Formula; System; Theory; Remark; Bond dissociation energy (BDE) at 0 K [eV]
gas-phase dissociation SnH2(thf) → SnH(thf) + H; thf: tetrahydrofuran; B2GP-PLYP-D3(BJ)//ωB97X-D3(BJ); not checked against measurements; 2.67
the gas-phase dissociation FeH(CO)3 → Fe(CO)3 + H; -; r²SCAN-D4//ωB97X-D3(BJ); not checked against measurements; 2.59
gas-phase dissociation GaH(NMe2)2 → Ga(NMe2)2 + H; -; B2GP-PLYP-D3(BJ)//ωB97X-D3(BJ); not checked against measurements; 3.42
the gas-phase dissociation GeCl2(C2H4) → GeCl(C2H4) + Cl; -; CCSD(T)//ωB97X-D3(BJ); not checked against measurements; 3.65
unimolecular decomposition of InHF(g) to InH(g) and F(g); -; PBE0-D3(BJ)//ωB97X-D3(BJ); not checked against measurements; 3.56
gas-phase dissociation ZnEt(OSiMe3) → ZnEt + OSiMe3; -; r²SCAN-D4//ωB97X-D3(BJ); not checked against measurements; 4.36
Cr + S dissociation channel of the isolated CrS molecule; -; r²SCAN-D4//ωB97X-D3(BJ); not checked against measurements; 3.34
the gas-phase dissociation Mg(EtCp) → Mg + EtCp; -; ωB97M-V//ωB97X-D3(BJ); not checked against measurements; 1.60